Relaxed structures from a DFT study of Al on Si's site at the Si core of the Frank partial of vacancy type in SiC (P63mc)

They can include metastable forms and reference structures, such as a clean host or a free molecule. Learned potentials proposed many of the starting structures, and made any amorphous part.

The defect in the dipole's cell (AlC360Si359, charge -1), relaxed in r2SCAN:
720
Lattice="15.9459 -19.0004 0.0069 16.0182 19.0004 0.1043 0 0 12.3107" pbc="T T T"
Si 19.473 -8.434 0.046
C 14.194 -6.488 0.05
C 19.462 -6.548 0.06
Si 15.982 -5.931 0.068
Si 21.229 -5.876 0.084
C 16.031 -4.06 0.105
C 21.255 -4.002 0.095
C 10.71 -3.707 0.068
Si 17.799 -3.44 0.111
Si 12.55 -3.336 0.104
Si 23.003 -3.32 0.072
C 8.989 2.863 0.12
Si 21.249 3.99 0.147
C 10.689 5.602 0.117
Si 7.118 5.749 0.067
C 16.011 5.929 0.124
C 21.275 5.853 0.107
Si 12.459 6.373 0.12
Si 17.77 6.571 0.116
C 7.127 7.653 0.065
C 12.472 8.248 0.097
C 17.769 8.463 0.091
Si 10.661 8.681 0.089
Si 15.991 9.078 0.091
C 10.672 10.552 0.068
C 17.875 -1.565 0.151
C 12.692 -1.511 0.188
Si 10.981 -0.871 0.237
Si 16.137 -0.937 0.162
Si 21.366 -0.915 0.15
C 16.127 0.929 0.194
Si 14.391 1.549 0.208
Si 19.541 1.55 0.223
C 14.295 3.408 0.163
C 19.492 3.423 0.157
Si 10.734 3.746 0.155
Si 16.033 4.055 0.154
C 11.044 0.917 0.295
C 21.276 0.918 0.305
Si 9.224 1.024 0.398
Si 6.354 0.233 1.222
C 4.491 -0.357 1.344
C 25.254 0.473 1.344
C 7.999 -3.316 1.406
C 2.627 -2.901 1.443
Si 4.455 -2.305 1.416
Si 0.785 0.323 1.423
C 16.78 -16.754 1.468
C 18.616 -14.202 1.519
C 13.232 -14.036 1.499
Si 15.031 -13.487 1.512
Si 20.405 -13.518 1.547
C 15.041 -11.569 1.542
C 9.73 -11.096 1.518
Si 13.286 -10.821 1.536
C 7.945 -8.385 1.501
Si 11.514 -8.146 1.538
C 6.165 -5.673 1.476
Si 7.97 -5.222 1.461
Si 24.236 -1.106 1.539
C 30.89 -0.307 1.536
Si 27.18 0.531 1.477
C 6.348 2.284 1.478
Si 2.662 2.877 1.468
C 20.4 -11.592 1.574
Si 18.609 -10.995 1.562
C 18.596 -9.098 1.581
C 13.265 -8.929 1.555
C 23.923 -8.735 1.601
Si 16.831 -8.456 1.577
Si 22.103 -8.303 1.597
C 16.84 -6.568 1.604
C 22.024 -6.476 1.612
C 11.519 -6.264 1.556
Si 18.611 -5.941 1.614
Si 13.34 -5.832 1.592
Al 23.86 -5.744 1.6
C 18.648 -4.066 1.643
C 13.399 -3.983 1.639
C 23.854 -3.829 1.597
Si 20.405 -3.409 1.642
Si 9.818 -3.011 1.61
Si 25.503 -2.973 1.593
C 29.11 -2.936 1.566
C 27.364 2.524 1.562
Si 29.185 3.027 1.574
Si 8.038 3.308 1.632
Si 23.877 3.8 1.577
C 8.028 5.216 1.618
C 23.932 5.649 1.588
Si 25.753 6.005 1.601
Si 9.775 6.099 1.647
Si 20.415 6.509 1.643
C 9.796 7.979 1.629
Si 7.982 8.389 1.606
C 15.125 8.421 1.635
C 20.418 8.392 1.621
Si 23.994 8.725 1.608
Si 13.329 8.94 1.631
Si 18.655 9.078 1.625
C 13.323 10.839 1.608
C 18.643 10.976 1.606
Si 11.509 11.295 1.602
Si 22.202 11.417 1.602
Si 16.857 11.633 1.604
C 11.495 13.21 1.589
C 16.843 13.555 1.582
Si 13.21 14.082 1.58
Si 18.638 14.174 1.575
Si 14.967 16.752 1.553
Si 15.185 -3.419 1.65
C 15.279 -1.554 1.699
C 20.495 -1.544 1.684
Si 13.552 -0.916 1.725
Si 18.738 -0.94 1.694
Si 16.961 1.56 1.732
C 11.68 3.319 1.706
C 16.896 3.438 1.696
C 22.091 3.362 1.69
Si 13.411 3.988 1.697
Si 18.642 4.055 1.691
C 13.373 5.837 1.663
C 18.641 5.932 1.658
Si 15.125 6.535 1.659
C 9.95 -1.18 1.805
C 13.569 0.925 1.758
C 18.697 0.927 1.752
Si 11.83 1.505 1.809
Si 22.167 1.515 1.883
C 8.765 -0.069 2.046
C 7.282 -0.558 2.61
Si 24.474 1.274 2.831
Si 7.18 -2.508 2.899
Si 3.564 0.306 2.916
C 14.039 -16.691 3.003
Si 15.871 -16.098 3.012
C 15.912 -14.173 3.046
Si 12.381 -13.296 3.043
Si 8.847 -7.847 3.04
C 8.833 -5.948 3.018
Si 5.312 -4.946 3.006
C 5.346 -3.002 2.966
C 1.716 -0.325 2.952
C 28.058 -0.269 3.039
C 3.585 2.236 2.998
Si 5.403 2.909 3.026
Si 17.712 -13.556 3.061
C 17.716 -11.638 3.093
C 12.383 -11.382 3.07
Si 15.943 -10.969 3.087
Si 21.263 -10.886 3.124
Si 10.637 -10.568 3.06
C 15.934 -9.074 3.109
C 21.247 -9.008 3.135
C 10.6 -8.676 3.07
Si 14.179 -8.365 3.101
Si 19.473 -8.434 3.129
C 14.194 -6.488 3.128
Si 15.982 -5.931 3.147
Si 21.228 -5.876 3.144
Si 10.661 -5.571 3.095
Si 26.514 -5.284 3.145
C 10.71 -3.707 3.145
Si 23.002 -3.32 3.122
C 26.499 -3.342 3.131
Si 28.153 -2.342 3.101
C 23.158 -1.404 3.116
Si 29.955 0.354 3.071
C 24.696 3.095 3.096
Si 26.541 3.325 3.111
C 5.382 4.869 3.079
C 26.6 5.25 3.135
Si 7.118 5.749 3.143
Si 23.074 6.33 3.139
C 7.127 7.653 3.142
C 23.077 8.206 3.145
C 10.672 10.551 3.14
C 21.304 10.848 3.143
C 15.976 10.981 3.147
Si 14.174 11.551 3.142
Si 19.538 11.587 3.141
C 14.15 13.493 3.122
C 19.529 13.507 3.119
Si 15.927 14.187 3.117
C 15.903 16.117 3.095
Si 17.725 16.75 3.083
Si 24.807 -8.023 3.15
C 19.462 -6.548 3.162
C 24.854 -6.188 3.218
C 16.031 -4.06 3.183
C 21.255 -4.002 3.172
Si 17.799 -3.44 3.188
Si 12.55 -3.336 3.182
C 17.875 -1.565 3.228
Si 16.137 -0.937 3.239
Si 21.365 -0.914 3.23
C 8.989 2.863 3.197
C 14.295 3.408 3.241
C 19.492 3.423 3.235
Si 10.734 3.746 3.232
Si 21.248 3.99 3.225
Si 16.033 4.055 3.232
C 10.689 5.602 3.194
C 16.011 5.929 3.202
C 21.276 5.853 3.184
Si 12.459 6.373 3.197
Si 17.77 6.571 3.194
C 12.472 8.248 3.175
C 17.769 8.463 3.169
Si 10.661 8.681 3.163
Si 21.321 8.957 3.156
Si 15.991 9.078 3.169
C 12.692 -1.511 3.265
Si 10.981 -0.871 3.315
C 16.127 0.929 3.272
Si 14.391 1.549 3.286
Si 19.54 1.551 3.3
C 11.044 0.917 3.373
C 21.274 0.919 3.382
Si 9.224 1.024 3.476
Si 6.354 0.233 4.3
C 4.492 -0.357 4.421
C 25.26 0.464 4.424
C 16.781 -16.753 4.545
Si 7.97 -5.222 4.539
C 7.999 -3.316 4.483
C 2.628 -2.901 4.52
Si 4.456 -2.305 4.494
Si 0.785 0.323 4.501
Si 2.662 2.877 4.546
C 18.616 -14.202 4.597
C 13.232 -14.036 4.577
Si 15.03 -13.488 4.59
Si 20.405 -13.519 4.626
C 15.041 -11.57 4.62
C 9.73 -11.096 4.595
Si 18.607 -10.997 4.64
Si 13.286 -10.821 4.613
C 13.264 -8.929 4.632
C 7.945 -8.385 4.578
Si 11.514 -8.146 4.616
C 11.519 -6.264 4.634
C 6.165 -5.673 4.553
C 29.113 -2.934 4.645
Si 24.229 -1.104 4.616
C 30.891 -0.306 4.613
Si 27.184 0.53 4.555
C 6.348 2.284 4.556
C 27.365 2.523 4.639
Si 14.969 16.753 4.631
C 20.399 -11.594 4.653
C 18.594 -9.099 4.661
C 23.924 -8.753 4.681
Si 16.829 -8.457 4.656
Si 22.12 -8.305 4.671
C 16.836 -6.568 4.686
C 22.118 -6.439 4.687
Si 18.604 -5.938 4.695
Si 13.339 -5.832 4.67
Si 23.879 -5.713 4.679
C 18.646 -4.064 4.722
C 13.398 -3.983 4.717
C 23.843 -3.887 4.677
Si 15.185 -3.419 4.728
Si 20.402 -3.408 4.716
Si 9.818 -3.011 4.687
Si 25.497 -2.98 4.667
Si 29.185 3.027 4.651
Si 8.038 3.308 4.709
Si 23.877 3.8 4.655
C 8.029 5.216 4.696
C 23.932 5.649 4.666
C 13.372 5.839 4.742
C 18.641 5.932 4.736
Si 25.753 6.005 4.678
Si 9.777 6.098 4.724
Si 15.125 6.536 4.737
Si 20.415 6.509 4.721
C 9.798 7.978 4.706
Si 7.982 8.376 4.683
C 15.125 8.421 4.713
C 20.418 8.392 4.699
Si 23.994 8.725 4.686
Si 13.329 8.941 4.708
Si 18.655 9.078 4.703
C 13.322 10.839 4.686
C 18.643 10.976 4.684
Si 11.51 11.3 4.676
Si 22.202 11.417 4.679
Si 16.858 11.633 4.681
C 11.515 13.216 4.674
C 16.843 13.555 4.66
Si 13.221 14.085 4.661
Si 18.638 14.174 4.653
C 15.279 -1.554 4.776
C 20.492 -1.544 4.762
Si 13.552 -0.916 4.803
Si 18.735 -0.939 4.772
C 13.569 0.925 4.835
C 18.696 0.927 4.83
Si 16.96 1.561 4.81
C 11.68 3.319 4.784
C 16.896 3.438 4.774
C 22.092 3.361 4.768
Si 13.411 3.989 4.775
Si 18.642 4.055 4.769
C 9.95 -1.18 4.883
Si 11.83 1.506 4.886
Si 22.168 1.514 4.958
C 8.765 -0.069 5.124
C 7.282 -0.558 5.688
Si 24.478 1.274 5.908
C 5.346 -3.002 6.044
Si 7.18 -2.508 5.977
C 1.717 -0.325 6.03
Si 3.564 0.306 5.994
C 14.039 -16.691 6.081
Si 15.871 -16.098 6.09
C 15.912 -14.173 6.124
Si 17.712 -13.556 6.139
Si 12.381 -13.297 6.121
C 12.383 -11.383 6.148
Si 10.637 -10.568 6.137
C 10.599 -8.676 6.148
Si 8.847 -7.847 6.117
C 8.832 -5.948 6.096
Si 5.313 -4.946 6.084
C 28.059 -0.269 6.117
Si 29.957 0.354 6.149
C 3.585 2.236 6.076
Si 5.403 2.908 6.104
C 17.715 -11.639 6.171
Si 15.942 -10.969 6.165
Si 21.264 -10.885 6.199
C 15.933 -9.075 6.187
C 21.251 -8.998 6.208
Si 14.178 -8.366 6.179
Si 19.474 -8.435 6.204
Si 24.795 -8.035 6.218
C 14.192 -6.488 6.207
C 19.478 -6.547 6.228
C 24.798 -6.166 6.23
Si 15.979 -5.93 6.226
Si 21.239 -5.867 6.226
Si 10.661 -5.571 6.173
Si 26.522 -5.272 6.212
C 10.71 -3.707 6.223
Si 22.992 -3.316 6.21
C 26.494 -3.338 6.206
Si 28.156 -2.338 6.177
C 23.156 -1.416 6.189
C 24.697 3.094 6.172
Si 26.542 3.325 6.188
C 5.382 4.868 6.157
C 26.6 5.249 6.213
Si 7.117 5.747 6.222
Si 23.074 6.331 6.217
C 7.126 7.651 6.22
C 23.077 8.206 6.223
C 17.769 8.463 6.247
Si 10.658 8.684 6.241
Si 21.321 8.957 6.233
Si 15.991 9.078 6.246
C 10.663 10.564 6.22
C 21.305 10.848 6.221
C 15.976 10.981 6.225
Si 14.175 11.552 6.22
Si 19.538 11.587 6.219
C 14.156 13.493 6.202
C 19.53 13.508 6.196
Si 15.931 14.187 6.196
C 15.905 16.117 6.173
Si 17.726 16.75 6.161
C 16.03 -4.059 6.261
C 21.253 -3.999 6.25
Si 17.797 -3.438 6.266
Si 12.55 -3.336 6.259
C 17.874 -1.564 6.306
C 12.692 -1.511 6.343
Si 16.135 -0.936 6.317
Si 21.361 -0.915 6.306
C 16.126 0.929 6.35
C 8.989 2.863 6.275
C 14.295 3.408 6.319
C 19.493 3.422 6.312
Si 10.734 3.746 6.31
Si 21.249 3.99 6.302
Si 16.033 4.056 6.309
C 10.689 5.603 6.272
C 16.011 5.929 6.28
C 21.276 5.852 6.262
Si 12.457 6.375 6.275
Si 17.77 6.571 6.271
C 12.468 8.252 6.252
Si 10.981 -0.871 6.392
Si 14.391 1.549 6.364
Si 19.541 1.55 6.378
C 11.044 0.917 6.45
C 21.277 0.917 6.46
Si 9.224 1.024 6.554
Si 6.355 0.233 7.378
C 4.492 -0.357 7.499
C 25.257 0.462 7.501
C 16.781 -16.753 7.623
C 6.165 -5.673 7.631
Si 7.97 -5.222 7.617
C 7.999 -3.316 7.561
C 2.629 -2.901 7.598
Si 4.456 -2.305 7.572
Si 0.786 0.323 7.579
Si 27.183 0.53 7.633
C 6.348 2.284 7.634
Si 2.662 2.877 7.623
C 18.616 -14.202 7.674
C 13.231 -14.037 7.655
Si 15.03 -13.488 7.667
Si 20.406 -13.518 7.702
C 15.04 -11.57 7.697
C 20.4 -11.591 7.729
C 9.73 -11.096 7.673
Si 18.607 -10.996 7.717
Si 13.285 -10.822 7.691
C 18.596 -9.098 7.736
C 13.264 -8.93 7.71
Si 16.83 -8.457 7.732
C 7.945 -8.385 7.656
Si 11.513 -8.146 7.694
C 11.517 -6.264 7.712
Si 13.338 -5.831 7.747
Si 25.498 -2.979 7.747
C 29.111 -2.934 7.721
Si 24.228 -1.106 7.695
C 30.891 -0.306 7.691
C 27.364 2.523 7.717
Si 29.185 3.026 7.729
Si 23.877 3.8 7.732
C 23.932 5.648 7.743
C 11.501 13.214 7.744
C 16.846 13.555 7.737
Si 13.219 14.085 7.736
Si 18.64 14.174 7.731
Si 14.97 16.753 7.708
C 23.924 -8.749 7.756
Si 22.118 -8.304 7.751
C 16.842 -6.568 7.76
C 22.116 -6.437 7.766
Si 18.611 -5.938 7.77
Si 23.866 -5.708 7.756
C 18.646 -4.064 7.798
C 13.398 -3.983 7.794
C 23.841 -3.886 7.753
Si 15.184 -3.418 7.806
Si 20.399 -3.406 7.798
Si 9.818 -3.011 7.765
C 20.492 -1.543 7.839
Si 18.734 -0.938 7.85
Si 8.038 3.308 7.787
C 22.092 3.361 7.846
Si 18.642 4.055 7.847
C 8.029 5.216 7.773
C 13.372 5.84 7.819
C 18.641 5.932 7.814
Si 25.753 6.005 7.756
Si 9.777 6.098 7.802
Si 15.125 6.536 7.814
Si 20.415 6.509 7.799
C 9.797 7.98 7.784
Si 7.981 8.376 7.761
C 15.124 8.422 7.79
C 20.418 8.392 7.777
Si 23.994 8.725 7.763
Si 13.328 8.942 7.787
Si 18.655 9.078 7.781
C 13.32 10.84 7.763
C 18.643 10.976 7.761
Si 11.509 11.3 7.757
Si 22.202 11.417 7.757
Si 16.859 11.633 7.759
C 15.278 -1.554 7.854
Si 13.552 -0.916 7.88
C 13.569 0.926 7.913
C 18.697 0.928 7.907
Si 16.961 1.561 7.888
C 11.68 3.319 7.861
C 16.896 3.438 7.852
Si 13.411 3.989 7.853
C 9.95 -1.18 7.96
Si 11.829 1.506 7.964
Si 22.168 1.514 8.038
C 8.765 -0.069 8.202
C 7.282 -0.558 8.766
Si 24.478 1.274 8.988
C 5.346 -3.002 9.122
Si 7.18 -2.508 9.055
C 1.717 -0.325 9.108
Si 3.564 0.306 9.071
C 14.039 -16.691 9.159
Si 15.871 -16.098 9.168
C 15.912 -14.173 9.201
Si 17.712 -13.556 9.217
Si 12.381 -13.297 9.199
C 17.715 -11.639 9.248
C 12.383 -11.382 9.225
Si 15.942 -10.969 9.242
Si 10.637 -10.568 9.215
C 10.599 -8.676 9.226
Si 8.847 -7.847 9.195
C 8.832 -5.948 9.174
Si 5.313 -4.946 9.162
C 28.058 -0.269 9.194
Si 29.956 0.354 9.227
C 3.585 2.236 9.154
Si 5.403 2.908 9.181
C 24.697 3.095 9.249
C 5.382 4.868 9.234
C 15.905 16.117 9.25
Si 17.726 16.75 9.238
Si 21.264 -10.884 9.277
C 15.933 -9.075 9.263
C 21.251 -8.998 9.284
Si 14.178 -8.366 9.256
Si 19.474 -8.435 9.282
Si 24.795 -8.035 9.296
C 14.192 -6.488 9.282
C 19.478 -6.547 9.304
C 24.799 -6.166 9.279
Si 15.98 -5.93 9.3
Si 21.239 -5.868 9.312
Si 10.661 -5.571 9.251
Si 26.522 -5.272 9.29
C 16.03 -4.059 9.338
C 21.253 -3.999 9.328
C 10.71 -3.707 9.301
Si 17.797 -3.438 9.344
Si 12.55 -3.336 9.337
Si 22.993 -3.317 9.294
C 26.495 -3.338 9.282
Si 28.156 -2.339 9.255
C 23.156 -1.416 9.264
Si 26.542 3.325 9.266
C 26.6 5.25 9.29
C 10.689 5.603 9.349
Si 7.117 5.747 9.299
C 21.276 5.853 9.339
Si 23.074 6.331 9.294
Si 17.77 6.571 9.349
C 7.126 7.651 9.297
C 23.077 8.206 9.301
C 12.468 8.252 9.33
C 17.769 8.463 9.324
Si 10.658 8.684 9.321
Si 21.321 8.957 9.311
Si 15.991 9.078 9.324
C 10.663 10.564 9.299
C 21.305 10.848 9.298
C 15.976 10.981 9.302
Si 14.175 11.552 9.298
Si 19.538 11.587 9.296
C 14.156 13.493 9.275
C 19.53 13.508 9.274
Si 15.931 14.187 9.272
C 17.874 -1.564 9.384
C 12.692 -1.511 9.421
Si 16.135 -0.936 9.395
Si 21.361 -0.915 9.385
C 16.127 0.929 9.427
Si 14.391 1.549 9.442
C 8.989 2.863 9.353
C 14.295 3.408 9.396
C 19.493 3.422 9.39
Si 10.734 3.746 9.388
Si 21.249 3.99 9.38
Si 16.033 4.056 9.387
C 16.011 5.929 9.357
Si 12.457 6.375 9.353
Si 10.981 -0.871 9.47
C 11.044 0.917 9.528
C 21.277 0.917 9.538
Si 19.542 1.55 9.457
Si 9.223 1.024 9.631
Si 6.354 0.233 10.456
C 7.999 -3.316 10.639
Si 4.456 -2.305 10.65
C 4.491 -0.357 10.577
C 25.257 0.464 10.578
C 16.781 -16.753 10.701
C 13.232 -14.036 10.732
Si 15.03 -13.488 10.745
C 7.945 -8.385 10.734
C 6.165 -5.673 10.709
Si 7.97 -5.222 10.695
C 2.628 -2.901 10.676
Si 0.785 0.323 10.656
Si 27.182 0.53 10.711
C 6.348 2.284 10.712
Si 2.662 2.877 10.701
C 18.616 -14.202 10.752
Si 20.405 -13.519 10.779
C 15.041 -11.57 10.775
C 20.399 -11.593 10.805
C 9.73 -11.096 10.751
Si 18.607 -10.997 10.794
Si 13.286 -10.821 10.769
C 18.594 -9.099 10.812
C 13.265 -8.929 10.787
C 23.924 -8.753 10.831
Si 16.829 -8.457 10.809
Si 22.12 -8.305 10.832
Si 11.514 -8.146 10.771
C 16.836 -6.568 10.833
C 22.118 -6.439 10.845
C 11.519 -6.264 10.789
Si 18.604 -5.938 10.844
Si 13.339 -5.832 10.825
Si 23.88 -5.713 10.832
C 23.843 -3.887 10.828
Si 9.818 -3.011 10.843
Si 25.497 -2.98 10.827
C 29.113 -2.934 10.797
Si 24.229 -1.105 10.772
C 30.891 -0.306 10.769
C 27.364 2.523 10.795
Si 29.185 3.026 10.807
Si 23.877 3.801 10.81
C 23.932 5.649 10.821
Si 25.753 6.005 10.834
Si 7.981 8.376 10.839
Si 23.994 8.725 10.841
C 13.322 10.839 10.84
C 18.643 10.976 10.839
Si 11.51 11.301 10.838
Si 22.202 11.417 10.835
Si 16.858 11.633 10.837
C 11.515 13.216 10.814
C 16.843 13.555 10.815
Si 13.221 14.085 10.81
Si 18.638 14.174 10.808
Si 14.969 16.753 10.786
C 18.646 -4.064 10.875
C 13.398 -3.983 10.872
Si 15.185 -3.419 10.883
Si 20.402 -3.408 10.879
C 15.279 -1.554 10.932
C 20.492 -1.544 10.917
Si 18.736 -0.939 10.928
Si 8.038 3.308 10.865
C 11.68 3.319 10.939
C 16.896 3.438 10.929
C 22.092 3.362 10.923
Si 13.411 3.989 10.93
Si 18.642 4.055 10.924
C 8.028 5.216 10.851
C 13.372 5.839 10.896
C 18.641 5.932 10.891
Si 9.777 6.098 10.88
Si 15.125 6.536 10.892
Si 20.415 6.509 10.876
C 9.798 7.978 10.862
C 15.124 8.421 10.867
C 20.418 8.392 10.854
Si 13.329 8.941 10.865
Si 18.655 9.078 10.858
C 9.95 -1.18 11.038
Si 13.552 -0.916 10.958
C 13.569 0.925 10.99
C 18.697 0.927 10.985
Si 11.829 1.506 11.042
Si 16.961 1.561 10.966
Si 22.169 1.515 11.117
C 8.764 -0.069 11.279
C 7.281 -0.559 11.843
Si 7.18 -2.509 12.132
Si 3.564 0.306 12.149
Si 24.476 1.276 12.065
C 14.039 -16.691 12.236
Si 15.871 -16.098 12.245
Si 5.312 -4.946 12.24
C 5.345 -3.002 12.199
C 1.716 -0.325 12.185
C 3.585 2.236 12.231
C 15.912 -14.173 12.279
Si 17.712 -13.556 12.294
Si 12.381 -13.296 12.276
C 17.716 -11.638 12.326
C 12.383 -11.382 12.303
Si 15.943 -10.969 12.32
Si 10.637 -10.567 12.293
C 15.934 -9.074 12.341
C 10.6 -8.676 12.303
Si 14.179 -8.365 12.334
Si 8.847 -7.847 12.273
C 24.855 -6.188 12.291
C 8.832 -5.948 12.251
Si 10.661 -5.571 12.328
Si 28.153 -2.342 12.331
C 23.16 -1.405 12.336
C 28.057 -0.269 12.272
Si 29.955 0.354 12.305
Si 5.403 2.909 12.259
C 24.697 3.098 12.326
Si 26.542 3.326 12.344
C 5.382 4.869 12.312
C 15.903 16.117 12.328
Si 17.725 16.75 12.316
Si 21.263 -10.886 12.352
C 21.247 -9.008 12.357
Si 24.807 -8.023 12.364
Si 26.514 -5.283 12.356
C 26.498 -3.341 12.358
C 26.601 5.25 12.368
Si 23.074 6.331 12.372
C 23.077 8.206 12.378
Si 21.321 8.957 12.389
C 21.304 10.848 12.376
C 15.976 10.981 12.379
Si 14.174 11.551 12.375
Si 19.538 11.587 12.374
C 14.15 13.493 12.355
C 19.529 13.507 12.352
Si 15.927 14.187 12.351
